Calculated properties

tetragonal Li2InGaS4 [I-4] | HSE | volume 21.4 Å³ per atom